With DFT-PBEsol, we obtain for Cs2SeF2BrCl3 (Fmm2) (remark: doubtful: the cell and its end members may not have kept one structure) an energy of mixing from Cs2SeF2Cl4 and Cs2SeF2Br4 in the I4/mmm structure of 2.107 meV/atom.
Calculations on Cs2SeF2Br2Cl2 (Fmmm) with DFT-HSE06 (remark: doubtful: it includes the strain energy of another functional's geometry) yield an energy of mixing from Cs2SeF2Cl4 and Cs2SeF2Br4 in the I4/mmm structure of 1.300 meV/atom.
With rMS-RPBEl, we obtain for Cs2SeF2Br3Cl (Fmm2) (remark: doubtful: the cell and its end members may not have kept one structure) an energy of mixing from Cs2SeF2Cl4 and Cs2SeF2Br4 in the I4/mmm structure of 1.653 meV/atom.